DFT results

Formula	Case	Theory	Remark	Stable charge across the gap of Si0.75Ge0.25 [e]
V_O near the SiO2/Si0.75Ge0.25(110) interface, Si0.75Ge0.25 strained to Si	0.7 Å from interface 1 in a-SiO2, coordinated by 2 Si	r2SCAN	one site in one model; shallow levels aren't counted	0.00